Relaxed structures from a DFT study of C on Hf's site near the interface of amorphous HfO2 on amorphous InGaZn4O7

They can include metastable forms and reference structures, such as a clean host or a free molecule. Learned potentials proposed many of the starting structures, and made any amorphous part.

A periodic cell (CGa11Hf39In11O157Zn44, charge +2), relaxed in r2SCAN:
263
Lattice="11 0 0 0 11 0 0 0 26.5684" pbc="T T T"
O 4.379 8.606 0.122
O 10.94 7.122 0.547
O 2.941 6.464 0.641
In 1.508 2.501 0.827
O 9.704 9.499 0.874
O 6.733 8.948 0.96
Zn 0.157 10.784 1.041
Zn 7.332 7.097 1.134
O 6.171 5.533 1.33
Zn 5.923 1.783 1.434
O 1.292 4.461 1.435
Zn 2.861 8.357 1.458
O 1.861 9.957 1.48
O 5.184 10.969 1.528
In 7.978 10.491 1.615
O 10.866 1.577 1.996
Zn 4.408 6.004 1.974
Zn 3.329 0.041 2.147
Zn 10.137 7.916 2.186
O 7.795 1.436 2.301
O 2.65 1.847 2.455
O 5.394 3.235 2.57
Zn 5.523 9.129 2.583
O 8.877 4.11 2.69
Zn 6.917 4.352 2.726
Ga 9.303 2.344 2.777
O 8.404 7.23 2.782
O 4.224 7.778 2.878
Zn 1.458 5.146 3.193
O 3.448 5.391 3.602
O 0.104 6.479 3.623
O 7.05 9.943 3.601
Zn 0.986 1.812 3.692
In 3.734 3.197 3.761
O 10.239 9.147 3.91
O 4.014 10.532 3.983
In 9.034 5.706 4.132
Zn 5.792 0.227 4.412
O 1.705 3.509 4.409
O 9.96 1.843 4.507
O 7.069 4.841 4.639
Ga 3.606 7.005 4.631
O 2.186 8.328 4.57
Zn 8.214 8.75 4.598
Ga 0.398 7.925 4.742
Zn 10.156 10.911 4.758
O 1.275 0.264 5.048
O 5.037 2.048 5.037
Ga 2.755 10.008 5.157
Zn 6.409 3.304 5.529
O 8.214 7.153 5.688
O 5.057 7.348 5.718
Zn 1.035 4.687 5.892
O 10.026 4.939 5.859
Zn 9.573 3.033 6.117
Zn 6.505 6.091 6.135
O 8.863 10.284 6.09
O 2.402 6.077 6.244
O 6.01 10.818 6.394
O 0.048 7.849 6.534
Ga 1.181 1.341 6.597
O 7.781 2.372 6.74
Zn 4.701 1.29 6.797
Zn 5.371 8.944 6.782
O 0.494 3.003 6.889
O 5.342 4.481 6.897
O 3.327 9.439 6.86
Ga 7.705 0.447 6.952
O 2.856 1.072 7.295
In 9.433 6.54 7.351
Zn 10.287 9.515 7.383
Zn 3.694 5.286 7.497
Zn 2.01 7.666 7.491
O 10.947 0.381 7.585
O 7.571 5.523 8.019
O 6.347 8.335 8.411
Ga 2.663 10.45 8.416
In 6.545 3.649 8.489
O 5.186 2.01 8.557
O 1.322 9.154 8.612
Zn 0.619 3.844 8.694
O 10.602 5.482 8.741
O 7.657 0.257 8.764
O 9.4 8.352 8.753
O 2.586 4.152 8.884
O 3.479 6.928 8.872
Zn 3.275 2.354 9.238
Ga 0.143 0.916 9.35
Zn 4.632 8.402 9.502
O 4.122 10.269 9.614
Zn 5.695 0.497 9.674
O 1.965 0.802 9.671
In 6.724 6.487 9.68
O 10.563 2.584 9.751
In 7.777 9.36 9.847
O 5.333 4.898 10.083
In 10.996 8.873 10.269
O 10.051 10.824 10.304
Zn 8.264 1.333 10.436
In 3.274 5.511 10.44
O 7.305 3.085 10.476
Ga 10.296 5.825 10.494
O 8.441 6.076 10.932
O 6.045 8.061 10.931
O 0.62 6.989 10.967
O 3.95 2.129 11.109
O 6.907 10.974 11.119
Zn 5.485 3.329 11.413
In 3.009 0.111 11.548
Zn 8.436 4.2 11.635
O 9.026 8.831 11.56
O 1.586 9.585 11.608
Zn 10.827 2.553 11.711
O 10.454 4.476 11.792
Zn 2.127 7.86 12.03
O 2.324 4.62 12.116
O 3.795 6.856 12.173
Zn 9.635 10.617 12.232
O 9.119 1.583 12.291
O 1.183 1.401 12.4
Zn 2.613 2.727 12.6
Zn 8.345 7.344 12.578
Ga 5.152 8.079 12.637
O 4.592 9.912 12.612
Zn 6.373 10.798 12.95
Zn 0.664 5.386 13.108
O 5.083 4.02 13.268
O 6.551 7.074 13.461
O 3.605 1.176 13.594
O 8.221 4.085 13.578
Zn 3.516 5.26 13.602
O 1.423 7.197 13.709
O 6.5 1.643 13.818
Ga 8.263 2.236 13.827
O 9.668 6.612 13.898
O 10.317 10.093 13.946
Zn 6.521 5.105 13.991
Zn 0.929 0.523 14.118
Zn 10.789 8.2 14.254
O 7.208 9.623 14.306
O 2.524 3.4 14.566
Zn 4.02 10.41 14.583
Hf 4.818 2.308 14.73
O 4.522 8.375 14.677
O 0.35 4.277 14.843
O 2.061 10.105 15.013
O 9.218 1.435 15.168
C 1.371 3.314 15.348
Hf 9.414 5.169 15.313
Hf 2.598 7.821 15.284
O 0.828 2.085 15.399
O 3.18 5.934 15.433
Hf 8.807 10.313 15.406
Hf 6.605 7.874 15.524
O 7.372 5.916 15.608
O 4.824 0.729 16.028
O 5.068 3.853 16.053
O 0.702 7.948 16.116
O 8.535 8.357 16.141
O 8.223 3.747 16.183
O 7.606 0.4 16.657
O 1.741 3.687 16.662
O 10.386 10.041 16.654
O 5.39 6.562 16.974
O 5.933 9.103 17.03
Hf 1.408 10.151 17.009
Hf 3.462 4.84 17.144
O 9.821 6.01 17.054
O 2.98 8.778 17.106
Hf 8.761 2.081 17.189
Hf 6.662 4.752 17.35
Hf 10.194 7.968 17.479
Hf 5.858 0.081 17.68
O 1.934 0.842 17.811
O 10.216 3.539 18.044
Hf 4.536 7.957 18.165
O 10.15 1.041 18.311
O 7.274 2.868 18.308
Hf 0.879 2.399 18.395
O 3.036 6.355 18.418
O 4.947 4.362 18.506
O 7.709 5.87 18.711
O 0.568 9.207 18.666
O 8.863 8.676 18.938
O 4.683 9.923 18.96
O 7.431 0.272 19.095
O 2.332 3.869 19.059
O 5.099 1.534 19.194
Hf 9.58 5.147 19.177
O 0.178 6.662 19.173
Hf 9.3 10.649 19.594
O 5.64 7.463 19.835
Hf 4.194 3.289 20.039
Hf 1.794 5.696 20.09
Hf 7.2 2.046 20.321
Hf 7.679 7.719 20.288
O 0.642 2.052 20.412
O 8.639 3.674 20.398
Hf 1.141 8.91 20.523
Hf 4.387 0.043 20.567
O 2.405 10.454 20.569
O 10.941 4.669 20.746
O 2.676 7.571 20.761
O 8.967 1.18 20.861
O 8.946 6.406 20.964
O 10.838 10.409 21.033
O 5.882 3.461 21.099
O 3.361 1.757 21.158
O 3.486 4.931 21.206
O 8.328 9.549 21.289
O 6.163 0.577 21.467
Hf 10.04 2.789 21.534
Hf 4.696 7.41 21.688
Hf 1.596 0.875 21.837
O 4.72 9.475 21.873
O 10.945 7.964 22.04
O 6.715 7.999 22.164
O 1.365 5.881 22.339
Hf 10.174 5.919 22.508
O 5.743 5.904 22.626
O 7.806 2.553 22.703
Hf 6.608 10.048 22.705
O 1.642 3.106 22.863
O 1.548 9.694 22.938
Hf 9.914 9.881 22.86
O 10.832 1.162 22.952
Hf 6.486 4.078 22.981
Hf 2.847 4.568 23.133
O 10.264 3.948 23.205
O 3.593 7.327 23.38
Hf 1.553 7.67 23.44
O 8.252 5.482 23.498
O 4.578 3.478 23.624
O 8.293 10.893 23.566
O 2.487 0.912 23.728
O 8.855 8.259 23.769
Hf 7.1 7.105 24.109
O 5.713 0.616 24.251
Hf 0.454 2.478 24.516
O 10.951 6.736 24.474
O 6.073 8.921 24.502
Hf 7.717 1.489 24.66
O 2.43 5.676 24.816
O 10.768 9.714 24.759
Hf 4.062 1.861 24.851
Zn 9.081 4.147 24.898
O 7.134 3.564 24.997
Hf 1.838 10.425 24.959
O 9.498 2.121 25.146
O 5.601 6.114 25.258
O 2.139 8.42 25.254
O 2.36 2.93 25.5
Hf 3.896 7.141 25.468
O 10.937 4.136 25.716
Hf 9.85 8.124 25.653
O 3.643 0.038 25.807
O 8.16 7.064 25.93
O 0.821 0.891 26.014
Hf 5.537 10.179 26.078
O 7.276 0.362 26.325
Zn 5.893 4.41 26.288
O 5.095 2.616 26.406
Hf 1.073 5.651 26.392

A periodic cell (CGa11Hf39In11O157Zn44, charge +2), relaxed in r2SCAN:
263
Lattice="11 0 0 0 11 0 0 0 26.5684" pbc="T T T"
O 4.391 8.553 0.059
O 2.926 6.379 0.605
O 10.923 7.086 0.581
In 1.495 2.522 0.84
O 9.694 9.486 0.917
O 6.724 8.969 0.953
Zn 0.116 10.787 1.103
Zn 7.31 7.118 1.158
O 1.882 9.952 1.242
O 6.158 5.547 1.32
O 1.188 4.465 1.423
Zn 2.861 8.325 1.384
Zn 5.857 1.784 1.455
O 5.146 10.965 1.526
In 7.95 10.504 1.616
O 10.837 1.572 2.018
Zn 4.393 5.967 1.966
Zn 3.291 0.028 2.114
Zn 10.131 7.887 2.218
O 7.763 1.439 2.319
O 2.611 1.833 2.461
O 5.348 3.259 2.569
Zn 5.497 9.137 2.56
O 8.866 4.112 2.696
Zn 6.896 4.351 2.715
Ga 9.271 2.349 2.785
O 8.384 7.245 2.817
O 4.184 7.78 2.825
Zn 1.42 5.15 3.175
O 3.4 5.407 3.597
O 7.013 9.945 3.605
Zn 0.954 1.825 3.707
O 0.079 6.482 3.658
In 3.706 3.199 3.755
O 10.24 9.154 3.921
O 3.962 10.544 3.972
In 9.005 5.693 4.146
Zn 5.751 0.233 4.392
O 1.682 3.515 4.414
O 9.932 1.851 4.519
Zn 8.181 8.695 4.51
O 7.05 4.866 4.638
Ga 3.586 7.037 4.577
O 2.161 8.339 4.557
Zn 10.12 10.918 4.737
Ga 0.379 7.928 4.775
O 5.014 2.054 5.037
O 1.251 0.273 5.056
Ga 2.723 10.014 5.16
Zn 6.359 3.344 5.507
O 8.228 7.175 5.705
O 5.021 7.377 5.681
Zn 1.019 4.677 5.903
O 10.016 4.936 5.879
Zn 9.544 3.037 6.111
Zn 6.483 6.133 6.099
O 8.848 10.341 6.097
O 2.354 6.078 6.273
O 5.977 10.824 6.391
Ga 1.175 1.326 6.611
O 0.061 7.896 6.578
O 7.748 2.398 6.746
Zn 4.686 1.309 6.791
Zn 5.347 8.956 6.754
Ga 7.663 0.477 6.932
O 0.458 2.973 6.909
O 5.338 4.504 6.913
O 3.276 9.446 6.871
O 2.854 1.092 7.324
In 9.431 6.539 7.343
Zn 10.178 9.526 7.354
Zn 3.681 5.292 7.468
Zn 1.982 7.656 7.529
O 0.053 0.278 7.644
O 7.606 5.518 8.058
O 6.327 8.328 8.384
Ga 2.663 10.447 8.431
O 5.213 2.019 8.544
In 6.567 3.656 8.46
Zn 0.597 3.828 8.704
O 10.659 5.524 8.738
O 7.672 0.262 8.75
O 9.392 8.356 8.761
O 1.445 9.072 8.817
O 2.566 4.143 8.896
O 3.504 6.905 8.874
Zn 3.305 2.367 9.217
Ga 0.18 0.893 9.383
Zn 4.62 8.399 9.481
O 4.167 10.287 9.61
Zn 5.748 0.53 9.664
O 1.998 0.799 9.702
In 6.715 6.482 9.679
O 10.531 2.546 9.757
In 7.73 9.35 9.8
O 5.346 4.899 10.117
In 10.949 8.887 10.3
O 10.071 10.828 10.346
Zn 8.335 1.386 10.375
In 3.297 5.493 10.426
O 7.333 3.095 10.467
Ga 10.264 5.84 10.468
O 8.431 6.064 10.941
O 6.055 8.089 10.916
O 6.984 0.009 11.126
O 4.003 2.143 11.09
O 0.537 7.023 11.1
Zn 5.521 3.336 11.418
In 3.149 0.169 11.488
O 8.963 8.811 11.513
Zn 8.456 4.185 11.648
Zn 10.863 2.53 11.728
O 10.48 4.468 11.743
O 1.59 9.711 11.811
O 2.378 4.66 12.15
O 3.798 6.942 12.135
Zn 2.129 7.928 12.056
Zn 9.342 10.609 12.201
O 9.146 1.606 12.321
O 1.244 1.428 12.432
Zn 8.33 7.335 12.566
Ga 5.172 8.139 12.625
O 4.621 9.979 12.613
Zn 2.643 2.753 12.659
Zn 0.656 5.542 12.93
Zn 6.392 10.853 12.943
O 5.139 4.035 13.296
Zn 3.637 5.374 13.533
O 6.541 7.08 13.454
Zn 0.996 10.82 13.467
O 8.276 4.121 13.603
O 3.731 1.331 13.65
O 1.428 7.242 13.739
O 10.224 9.989 13.84
O 6.65 1.638 13.879
Ga 8.4 2.284 13.904
O 9.627 6.599 13.906
Zn 6.562 5.131 14.017
Zn 10.743 8.138 14.319
O 7.213 9.639 14.277
O 2.339 3.458 14.631
Zn 4.036 10.495 14.603
O 4.556 8.418 14.668
Hf 4.999 2.313 14.775
O 0.309 4.411 14.764
O 2.095 10.048 14.922
O 9.387 1.502 15.236
C 1.43 4.001 15.32
Hf 2.641 7.859 15.304
Hf 9.329 5.229 15.386
O 3.259 5.965 15.368
Hf 8.807 10.403 15.362
Hf 6.6 7.938 15.499
O 7.388 5.983 15.652
O 4.852 0.737 16.077
O 5.118 3.873 16.102
O 0.722 8.047 16.142
O 8.555 8.428 16.111
O 8.167 3.74 16.188
O 7.579 0.466 16.573
O 1.616 4.192 16.573
O 10.371 10.119 16.586
O 1.595 1.375 16.86
Hf 1.368 10.239 16.923
O 5.355 6.567 16.984
O 5.972 9.121 17.025
O 9.874 6.09 17.102
O 2.991 8.865 17.103
Hf 3.595 4.925 17.169
Hf 8.748 2.082 17.277
Hf 6.707 4.778 17.442
Hf 10.147 8.091 17.457
Hf 5.91 0.12 17.708
O 10.199 3.567 17.889
O 2.073 0.784 18.167
Hf 4.562 8.012 18.168
O 10.197 1.088 18.358
O 7.327 2.989 18.411
O 3.066 6.42 18.425
Hf 0.814 2.529 18.57
O 5.033 4.443 18.581
O 0.496 9.339 18.61
O 2.546 3.802 18.837
O 7.779 5.935 18.755
O 8.845 8.736 18.943
O 7.574 0.455 19.042
O 4.763 9.93 18.962
O 5.091 1.517 19.158
Hf 9.685 5.178 19.182
O 0.266 6.81 19.346
Hf 9.372 10.706 19.658
O 5.675 7.497 19.825
Hf 4.241 3.21 20.015
Hf 1.886 5.652 20.043
O 0.324 4.273 20.157
Hf 7.722 7.691 20.29
O 0.75 1.821 20.442
O 8.842 3.702 20.414
Hf 1.097 8.766 20.42
Hf 7.313 2.11 20.459
Hf 4.402 0.017 20.574
O 2.442 10.302 20.566
O 2.705 7.529 20.816
O 9.088 1.221 20.955
O 9.081 6.409 20.953
O 5.9 3.497 21.088
O 10.916 10.326 21.057
O 3.388 1.678 21.224
O 3.379 4.763 21.203
O 8.374 9.56 21.3
O 6.222 0.54 21.39
Hf 10.285 2.824 21.532
Hf 4.712 7.445 21.687
Hf 1.637 0.676 21.911
O 4.75 9.494 21.899
O 10.994 8.025 22.102
O 6.761 7.986 22.163
O 1.245 5.835 22.263
O 5.664 5.901 22.558
O 7.629 2.516 22.687
Hf 6.643 10.049 22.679
O 1.396 3.022 22.775
Hf 9.967 6.184 22.773
Hf 9.955 9.894 22.88
O 10.822 1.038 22.959
Hf 6.384 4.091 23.041
O 10.149 4.16 23.025
Hf 2.659 4.452 23.089
O 1.651 9.698 23.069
O 3.647 7.421 23.408
Hf 1.619 7.638 23.421
O 8.108 5.484 23.534
O 4.46 3.464 23.598
O 8.296 10.819 23.617
O 8.97 8.05 23.698
O 2.341 0.954 23.869
O 5.702 0.624 24.218
Hf 7.052 7.121 24.157
O 6.145 8.956 24.492
Hf 7.669 1.482 24.634
Hf 0.467 2.306 24.559
O 0.001 6.739 24.569
O 2.398 5.674 24.712
Zn 9.089 4.073 24.818
O 10.737 9.709 24.803
Hf 4.048 1.853 24.871
O 9.497 2.076 25.05
O 7.119 3.53 25.01
Hf 1.853 10.346 25.112
O 5.598 6.05 25.216
O 2.088 8.318 25.303
O 2.336 2.967 25.49
Hf 3.889 7.068 25.46
O 10.947 4.095 25.61
Hf 9.864 8.121 25.718
O 3.674 0.007 25.795
O 8.143 7.125 25.939
O 0.81 0.879 26.09
Hf 5.557 10.16 26.09
O 7.261 0.383 26.323
Zn 5.902 4.364 26.329
Hf 1.047 5.629 26.332
O 5.024 2.601 26.414

A periodic cell (CGa11Hf39In11O157Zn44), relaxed in r2SCAN:
263
Lattice="11 0 0 0 11 0 0 0 26.5684" pbc="T T T"
O 4.402 8.56 0.08
O 2.926 6.418 0.624
O 10.932 7.093 0.576
In 1.498 2.533 0.769
O 6.738 8.96 0.947
O 9.698 9.49 0.914
Zn 7.309 7.101 1.138
Zn 0.117 10.806 1.052
O 6.148 5.529 1.324
O 1.861 9.964 1.318
Zn 5.861 1.771 1.416
O 1.24 4.466 1.405
Zn 2.849 8.348 1.38
O 5.143 10.954 1.512
In 7.956 10.501 1.61
O 10.839 1.591 1.99
Zn 4.396 6.001 1.967
Zn 3.292 0.046 2.111
Zn 10.12 7.908 2.202
O 7.774 1.439 2.303
O 2.606 1.857 2.42
Zn 5.502 9.145 2.543
O 5.37 3.21 2.586
O 8.862 4.115 2.695
Zn 6.888 4.337 2.717
Ga 9.277 2.352 2.77
O 8.383 7.245 2.8
O 4.183 7.799 2.843
Zn 1.429 5.16 3.156
O 3.411 5.415 3.596
O 0.084 6.491 3.641
O 7.005 9.96 3.609
Zn 0.958 1.831 3.671
In 3.704 3.2 3.738
O 10.223 9.172 3.924
O 3.95 10.577 3.979
In 8.986 5.71 4.136
Zn 5.739 0.239 4.412
O 1.677 3.525 4.393
O 9.934 1.86 4.509
O 7.034 4.863 4.641
Ga 3.579 7.045 4.59
O 2.154 8.356 4.575
Zn 8.177 8.74 4.553
Ga 0.367 7.941 4.757
Zn 10.113 10.932 4.766
O 1.251 0.299 5.061
O 4.981 2.064 5.065
Ga 2.72 10.035 5.169
Zn 6.346 3.341 5.523
O 8.196 7.184 5.694
O 5.007 7.389 5.703
Zn 1.003 4.709 5.871
O 9.994 4.954 5.86
Zn 9.533 3.051 6.105
Zn 6.463 6.132 6.106
O 8.837 10.325 6.115
O 2.355 6.098 6.254
O 5.967 10.838 6.406
Ga 1.159 1.366 6.606
O 0.027 7.886 6.55
O 7.742 2.396 6.744
Zn 4.66 1.312 6.822
Zn 5.324 8.966 6.796
O 0.464 3.025 6.885
O 5.311 4.511 6.915
O 3.278 9.482 6.882
Ga 7.661 0.473 6.962
In 9.395 6.569 7.337
O 2.816 1.113 7.366
Zn 10.239 9.542 7.395
Zn 3.662 5.314 7.485
Zn 1.979 7.695 7.495
O 10.945 0.394 7.606
O 7.568 5.54 8.056
O 6.306 8.357 8.421
In 6.516 3.681 8.487
Ga 2.622 10.476 8.475
O 5.166 2.034 8.575
Zn 0.609 3.883 8.679
O 10.625 5.548 8.711
O 1.296 9.164 8.652
O 7.625 0.278 8.777
O 9.372 8.371 8.773
O 2.566 4.183 8.891
O 3.454 6.967 8.88
Zn 3.241 2.375 9.251
Ga 0.118 0.951 9.36
Zn 4.607 8.435 9.54
O 4.09 10.295 9.643
Zn 5.651 0.518 9.691
In 6.693 6.524 9.688
O 1.925 0.834 9.753
O 10.572 2.631 9.756
In 7.748 9.388 9.871
O 5.307 4.937 10.097
In 10.968 8.895 10.297
O 10.022 10.86 10.305
In 3.252 5.547 10.438
Ga 10.243 5.867 10.445
Zn 8.212 1.361 10.458
O 7.271 3.12 10.485
O 8.414 6.11 10.929
O 6.057 8.123 10.954
O 6.869 0.009 11.133
O 3.892 2.181 11.122
O 0.559 7.005 11.061
Zn 5.442 3.363 11.416
Zn 8.415 4.227 11.636
O 9.027 8.868 11.562
O 1.554 9.659 11.599
In 2.969 0.191 11.663
Zn 10.821 2.611 11.711
O 10.43 4.526 11.751
O 3.822 6.936 12.127
Zn 2.187 7.991 12.066
O 2.32 4.716 12.15
Zn 9.684 10.668 12.232
O 9.109 1.632 12.27
Zn 2.567 2.811 12.628
Zn 8.383 7.376 12.592
O 1.068 1.528 12.665
Ga 5.177 8.13 12.685
O 4.56 9.964 12.657
Zn 0.601 5.669 12.909
Zn 6.366 10.816 12.966
O 5.084 4.054 13.283
O 6.595 7.047 13.44
O 3.659 1.316 13.618
O 8.255 4.119 13.585
Zn 3.574 5.42 13.566
O 1.497 7.287 13.72
O 6.594 1.651 13.846
Ga 8.343 2.274 13.863
O 9.748 6.632 13.882
O 10.28 10.108 13.94
Zn 6.542 5.108 13.994
Zn 10.867 8.271 14.295
O 7.195 9.599 14.272
Zn 0.46 0.933 14.43
O 2.418 3.469 14.606
Zn 3.987 10.49 14.609
Hf 4.936 2.317 14.745
O 4.598 8.32 14.663
O 0.366 4.349 14.829
O 2.168 9.971 15.049
O 9.435 1.456 15.099
C 1.484 3.919 15.333
Hf 9.369 5.264 15.371
O 3.23 5.945 15.426
Hf 2.627 7.902 15.388
Hf 8.787 10.303 15.387
Hf 6.592 7.873 15.505
O 7.405 5.92 15.635
O 4.867 0.749 16.052
O 5.153 3.857 16.079
O 0.716 7.878 16.132
O 8.548 8.336 16.096
O 0.966 1.292 16.245
O 8.289 3.715 16.169
O 7.623 0.505 16.53
O 1.698 3.979 16.609
O 10.351 9.997 16.601
O 5.406 6.546 16.987
O 5.995 9.123 16.995
Hf 1.422 10.406 16.983
O 9.877 6.022 17.118
Hf 3.612 4.914 17.189
O 3.004 8.8 17.213
Hf 8.845 2.076 17.262
Hf 6.748 4.732 17.423
Hf 10.216 8.059 17.465
Hf 5.951 0.117 17.682
O 10.288 3.485 17.998
Hf 1.032 2.233 18.225
Hf 4.602 7.999 18.168
O 2.244 0.659 18.289
O 10.25 0.983 18.308
O 7.385 2.933 18.365
O 3.127 6.375 18.467
O 5.068 4.38 18.556
O 0.462 9.376 18.636
O 7.785 5.881 18.762
O 2.517 3.791 18.89
O 8.84 8.68 18.933
O 7.603 0.384 19.012
O 4.856 9.904 18.966
O 5.166 1.505 19.167
Hf 9.715 5.099 19.17
O 0.333 6.836 19.291
Hf 9.422 10.643 19.61
O 5.688 7.441 19.841
Hf 4.244 3.187 20.011
Hf 1.892 5.621 20.077
O 0.79 1.886 20.326
Hf 7.745 7.636 20.271
Hf 7.322 2.048 20.416
O 8.8 3.678 20.42
O 0.224 4.477 20.418
Hf 1.118 8.739 20.399
Hf 4.416 10.983 20.551
O 2.488 10.233 20.66
O 9.116 1.198 20.879
O 2.714 7.488 20.857
O 9.087 6.374 20.968
O 10.944 10.312 21.043
O 5.925 3.465 21.072
O 3.425 1.66 21.195
O 3.429 4.76 21.228
O 8.414 9.523 21.304
O 6.242 0.494 21.382
Hf 10.323 2.81 21.431
Hf 4.733 7.407 21.689
Hf 1.635 0.717 21.812
O 4.794 9.449 21.879
O 0.015 7.961 22.064
O 6.792 7.945 22.156
O 1.307 5.811 22.346
O 5.705 5.881 22.611
O 7.631 2.443 22.688
O 1.482 3.004 22.723
Hf 10.052 6.075 22.723
Hf 6.691 9.999 22.65
O 10.842 1.059 22.909
Hf 10 9.846 22.862
Hf 6.429 4.041 23.01
O 10.216 4.027 23.081
Hf 2.721 4.426 23.124
O 1.541 9.676 23.075
O 3.677 7.432 23.424
Hf 1.645 7.625 23.413
O 8.178 5.434 23.533
O 4.52 3.425 23.585
O 8.33 10.785 23.609
O 9.001 8.025 23.69
O 2.395 0.91 23.79
Hf 7.087 7.078 24.126
O 5.712 0.592 24.227
Hf 0.448 2.359 24.472
O 6.177 8.921 24.49
Hf 7.701 1.451 24.604
O 0.023 6.722 24.557
Hf 4.058 1.809 24.832
O 2.447 5.669 24.75
O 10.713 9.726 24.832
Zn 9.087 4.061 24.852
O 7.118 3.501 25.006
Hf 1.83 10.36 25.048
O 9.507 2.064 25.062
O 5.617 6.06 25.245
O 2.105 8.338 25.295
O 2.337 2.972 25.384
Hf 3.913 7.082 25.465
O 10.952 4.098 25.648
Hf 9.869 8.102 25.692
O 3.663 10.985 25.782
O 8.159 7.093 25.933
O 0.824 0.907 26.043
Hf 5.565 10.15 26.065
O 7.256 0.38 26.323
Zn 5.881 4.349 26.306
Hf 1.063 5.646 26.327
O 4.98 2.599 26.408
